First-principles data

amorphous SiO₂ with 4.1 OH/nm², band of the rock of CH3 bonded to Si (the 2nd highest in wavenumber of 3 such; one mode per cell) at the reacting site after the step O-H* + O-SiMe2(NMe2)* → (O)2SiMe2* + HNMe2 (earlier: SiMe2(NMe2)2 binds at O-H and loses NMe2 as HNMe2), supercell cross-section 1.5 nm² / r²SCAN+rVV10 (remark: not checked against measurements; one small patch, and a learned potential made the glass; the product may have lower forms) / infrared intensity (per cell, field normal to the surface): 0.0 km/mol